DFT results

GGA-PBEsol predicts that HgIn (Pm-3m) has a formation energy of 0.0 eV per atom.

r²SCAN predicts that MnSb7 (R-3m) has a formation energy of 0.1 eV per atom.